DFT results

Q: What does HSE06 give for the complex formed by a phosphorus vacancy and arsenic on the phosphorus site (V_P–As_P) in indium phosphide (InP) (in the most stable geometry along its diffusion pathway) (remark: a rival form or path lies close; the same calculation in r2SCAN missed its lab check)?
A: The relaxation volume of the defect with charge +1, electron chemical potential at the VBM is -2.0 Å3 and the defect relaxation volume in charge state +1 at E_F = E_CBM is 12.1 Å3.

Task: estimate the HSE06 result for the complex formed by indium at a substitutional site and aluminum at a substitutional site (In_Si–Al_Si) in silicon (Si) (charge -1, spin 1/2, about C3v symmetry, nucleus: Si with 4 Si at 2.35 to 2.36 Å, 7.92 Å from the atom with the most spin, mean of 3 alike).
Answer: net spin within the atom's Voronoi cell 0.013 electrons, N_s↑ − N_s↓ in the atom's PAW sphere 0.001 electrons, N_p↑ − N_p↓ in the atom's PAW sphere 0.005 electrons and integrated d spin density inside the atomic PAW sphere 0.001 electrons

Task: estimate the r2SCAN result for rhodium (Rh) in Fm-3m (tensile axis ∥ [111], all other σ_ij = 0) (remark: run without spin, though a magnetic state lies lower at the highest stress; past the first instability in r2SCAN).
Answer: shortest Rh–Rh bond length at peak stress among bonds present in the unstrained crystal 2.61 angstrom and length of the longest original Rh–Rh bond at the stress maximum 3.03 angstrom

Q: What does harmonic transition-state theory on optB88-vdW//rev-vdW-DF2 give for SiH2F(a) → SiH2(a) + F(a) on the Ir(211) facet (remark: the same calculation in rev-vdW-DF2 missed its lab check on barriers; a pose with a barely broken bond is lower)?
A: The decadic logarithm of the forward rate coefficient in s⁻¹ at 200 °C is 3.4, the decadic logarithm of the forward rate coefficient in s⁻¹ at 300 °C is 5.0 and the decadic logarithm of the forward rate coefficient in s⁻¹ at 400 °C is 6.1.

Task: estimate the LAK on r²SCAN geometries result for an O atom (bonded to 1 In and 3 Zn; 3.75 Å from the defect) at an O vacancy (charge 0; the missing O was bonded to 1 In, 1 Ga and 1 Zn; nearest metals Ga at 1.5 Å, In at 1.9 Å, Zn at 3.0 Å, Zn at 3.4 Å and Zn at 3.7 Å) in amorphous InGaZnO4 of low density (5.24 g/cm³) (remark: such values missed their lab check; a learned potential made the glass).
Answer: NQCC C_Q for ¹⁷O 2.08 MHz

Q: What does r²SCAN+rVV10 give for Hf0.5Zr0.5O2 in the monoclinic P21/c phase with cation-site fractions of 6.25% Y and 3.12% Ge and a compensating O-site vacancy fraction of 1.56% (zero stress, one Zr15Hf14Y2GeO63 special quasirandom structure (SQS)) (remark: not checked against measurements)?
A: The Hill-averaged bulk modulus is 178 GPa and the polycrystalline shear modulus in the Hill approximation is 89 GPa.

Q: What does PBE0-D3(BJ) give for gaseous TiMe3?
A: The Ti-C bond length (central atom to ligand) is 2.082 angstrom, the IAO charge on the central Ti is 1.25 e and the q_Bader(Ti), central atom is 1.65 e.

Q: What does r²SCAN+rVV10 give for one NH3 molecule in hybrid organosilica glass (SiCOH) with CH2 substituted for one in four bridging oxygens (simulation cell Si32C16O48H32) (transition state with closest guest–host pair H···O at 2.08 Å, in one cell's bottleneck centred 1.67 Å from the nearest atom of the glass without the guest) (remark: the glass is a bond-switching model)?
A: The 7th highest harmonic normal-mode frequency of the gas species with the glass network fixed is 370 cm⁻¹, the 8th highest harmonic normal-mode frequency of the gas species with the glass network fixed is 300 cm⁻¹, the 9th highest harmonic normal-mode frequency of the gas species with the glass network fixed is 210 cm⁻¹, the 10th highest harmonic normal-mode frequency of the gas species with the glass network fixed is 140 cm⁻¹ and the 11th highest harmonic normal-mode frequency of the gas species with the glass network fixed is 120 cm⁻¹.

Q: What does B2GP-PLYP-D3(BJ)//ωB97X-D3(BJ) give for the gas-phase dissociation GaMe3(PMe3) → GaMe2(PMe3) + CH3 (remark: not checked against measurements)?
A: The bond dissociation energy at 0 K is 3.21 eV.

Q: What does r²SCAN ΔSCF on r²SCAN+rVV10 geometries give for a surface Ru atom (bonded to 6 Al and 4 Ru, and to 2 C of the adsorbate; 0.1 Å above the adsorbate-free surface's top heavy atom; one of 2 alike) beside intact adsorbed pyrrole on clean (110)-oriented RuAl surface (surface coverage 1.00 nm⁻²) (remark: its lab check passed, but had no case like this)?
A: The Ru 3d5/2 BE shift from the substrate signal is 0.26 eV, the Ru 3d5/2 CLS in the initial-state approximation, relative to the substrate peak is 0.19 eV and the final-state term of ΔE_B(Ru 3d5/2) relative to the substrate peak is 0.07 eV.

Q: What does rev-vdW-DF2 give for the reaction Al3Sc(s) + Al(CH3)3(g) → Al4C3(s) + ScH2(s) + 7/2 H2(g) (remark: this method missed its lab check, putting depositions too far uphill)?
A: The ZPE-uncorrected reaction energy (electronic energies only) is -0.55 eV, the Gibbs free energy of reaction at 200 °C and 1 bar partial pressure of each gas is -2.01 eV, the Gibbs free energy of reaction at 300 °C and 1 bar partial pressure of each gas is -2.15 eV and the Gibbs free energy of reaction at 400 °C and 1 bar partial pressure of each gas is -2.30 eV.

Q: What does HSE06 give for a vacancy of Ga in beta-Ga2O3 in C2/m (charge +1, spin 1, on the Ga site with 4 O at a mean 1.84 Å, about C1 symmetry, nucleus: O with 1 O at 1.31 Å and 1 Ga at 1.99 Å, 5.6 Å from the atom with the most spin) (remark: a lower, rearranged state exists; the state is in doubt)?
A: The oxygen-17 hyperfine interaction tensor eigenvalue closest to zero is 13.7 MHz, the oxygen-17 hyperfine interaction tensor eigenvalue with the middle absolute value is 16.2 MHz, the oxygen-17 hyperfine interaction tensor eigenvalue farthest from zero is -89.0 MHz and the A_iso^core(¹⁷O) is 28.5 MHz.